Computed values

- aminated monoclinic HfO2(001), with 3.8 bridging NH2 and 3.8 bridging OH per nm², reaction N-H* + MoCl5 → N-MoCl4* + HCl, 1.06 nm² cell: optB88-vdW//r2SCAN+rVV10 (remark: r2SCAN+rVV10 missed its lab check on barriers; other bonds change too; the adsorbed molecule has a nearly broken bond; the slab has a lower form) energy barrier with respect to the adsorbed state 0.91 eV
- F-terminated amorphous Al2O3 (7.2 F nm⁻²), reaction RuCp2 → Ru(C5H5)* + C5H5* (RuCp2 = bis(cyclopentadienyl)ruthenium), supercell area of 1.11 nm²: HSE06-D3(BJ)//r2SCAN+rVV10 (remark: r2SCAN+rVV10 missed its lab check on barriers; a lower path may exist; a structure isn't fully relaxed; one patch of a glass that a learned potential made; the slab has a lower form) energy barrier with respect to the adsorbed state 3.34 eV, ETS relative to the separated reactants 2.25 eV
- amorphous Si3N4, surface groups: 4.3 NH2/nm² + 4.3 NH/nm², reaction C11H19O2* + H2O → Hthd + OH* at a full inhibitor layer of 2,2,6,6-tetramethyl-3,5-heptanedione (enol) (bound by Hthd + NH2* → C11H19O2* + NH3; 1.7 per nm²), supercell area of 1.16 nm²: HSE06-D3(BJ)//r2SCAN+rVV10 (remark: r2SCAN+rVV10 missed its lab check on layers' densities and losses; crowded by its periodic images; its edge-sharing tetrahedra may be unusually reactive; one patch of a glass that a learned potential made; the slab has a lower form) energy barrier with respect to the adsorbed state 0.93 eV
- disordered RuO2 layer on Ru(0001), with 3.8 OH per nm² (a model of ruthenium's native oxide), reaction O-H* + Ru(acac)3 → O-Ru(acac)2* + Hacac (Ru(acac)3 = tris(acetylacetonato)ruthenium), supercell area of 1.57 nm²: RPBE//r2SCAN+rVV10 (remark: r2SCAN+rVV10 missed its lab check on barriers; its electronic state is in doubt; one patch of a glass that a learned potential made) energy barrier with respect to the adsorbed state 1.19 eV, ETS relative to the separated reactants 2.03 eV
- bare cubic TaN(100), distorted, reaction Ru(chd)(CO)3 → RuC9H8O3* (in which its C bonds to the surface's N; Ru(chd)(CO)3 = tricarbonyl(1,3-cyclohexadiene)ruthenium), 1.54 nm² cell: r2SCAN+rVV10 (remark: this method missed its lab check on barriers; a structure isn't fully relaxed; the ideal slab's distortion is peculiar to this cell) energy barrier with respect to the adsorbed state 1.21 eV, ETS relative to the separated reactants -2.07 eV
- Si0.5Ge0.5(100) with OH on each dimer's Si and H on its Ge, on alternate sides of the row, reaction O-H* + MoOCl4 → O-MoOCl3* + HCl, supercell area of 1.22 nm²: rev-vdW-DF2//r2SCAN+rVV10 (remark: r2SCAN+rVV10 missed its lab check on barriers; an electron probably moves on adsorption; one random arrangement of the alloy) energy barrier with respect to the adsorbed state 0.72 eV
- H-capped germanium (100)-(2×1) surface, one H on each atom of the dimers, reaction PH2(tBu) → PH(tBu)* + H* (PH2(tBu) = (tert-butyl)phosphine), supercell area of 1.28 nm²: optB88-vdW//r2SCAN+rVV10 (remark: r2SCAN+rVV10 missed its lab check on barriers) energy barrier with respect to the adsorbed state 0.93 eV, ETS relative to the separated reactants 0.49 eV
- AlN(0001), with NH2 on three in four of the top Al atoms and NH3 on the rest, carrying the product of N-H* + Ru(dmpd)2 → N-Ru(dmpd)* + Hdmpd, reaction Ru(dmpd)* + H2 → RuH* + Hdmpd, supercell area of 1.00 nm²: HSE06-D3(BJ)//r2SCAN+rVV10 (remark: not checked against measurements; the polar slab has an unscreened field; the precursor's own reaction is doubtful; the reference surface relaxed to a lower form; the saddle may be that of another motion) energy barrier with respect to the adsorbed state 1.35 eV, ETS relative to the separated reactants 1.27 eV
- clean W(110), reaction C6H13F3NSi* → C3H4F3* + C3H9NSi* at a full inhibitor layer of (dimethylamino)dimethyl(3,3,3-trifluoropropyl)silane (bound by SiMe2(C2H4CF3)(NMe2) → SiC6H13NF3* + CH3*; 1.3 per nm²), supercell area of 1.48 nm²: optB88-vdW//r2SCAN+rVV10 (remark: r2SCAN+rVV10 missed its lab check on layers' densities and losses) activation energy Ea 0.70 eV
- Si(100)-(2×1), with one H on each dimer atom, carrying the product of Si-H* + Ru(cymene)(chd) → Si-Ru(cymene)(chd·H)*, reaction Ru(cymene)(chd·H)* + H2 → RuH(cymene)* + chd·H2, 1.18 nm² cell: r2SCAN+rVV10 (remark: not checked against measurements; a lower path may exist; the precursor's own reaction is doubtful; the saddle may be that of another motion) energy barrier with respect to the adsorbed state 0.99 eV, ETS relative to the separated reactants 0.93 eV
- amorphous SiO2 with 4.1 OH per 100 Å² of surface, reaction O-H* + Cu(hfac)2 → O-Cu(hfac)* + Hhfac (Cu(hfac)2 = bis(hexafluoroacetylacetonato)copper) at a full inhibitor layer of (dimethylamino)trimethylsilane (bound by SiMe3(NMe2) + H* → SiC3H9* + C2H7N; 2.8 per nm²), supercell area of 1.45 nm²: r2SCAN+rVV10 (remark: not checked against measurements; crowded by its periodic images; one patch of a glass that a learned potential made; the slab has a lower form) energy barrier with respect to the adsorbed state 2.17 eV
- bare TiN(100), reaction Ru(EtCp)(NC4H4) → C11H12NRu* + H* (by C-H scission, on the surface's metal atoms; Ru(EtCp)(NC4H4) = (ethylcyclopentadienyl)(pyrrolyl)ruthenium) at a full inhibitor layer of acetylacetone (enol) (bound by Hacac → C5H7O2* + ½ H2; 3.4 per nm²), 1.78 nm² cell: rev-vdW-DF2//r2SCAN+rVV10 (remark: not checked against measurements; from a constrained structure, not a true saddle; its electronic state is in doubt) energy barrier with respect to the adsorbed state 5.03 eV